First-principles data

Task: estimate the r2SCAN result for Rb2LiAlF6 [Fm-3m].
Answer: incompressibility 51 GPa

Q: What does r2SCAN give for LaZrSbO6 [P312]?
A: The incompressibility is 137 GPa.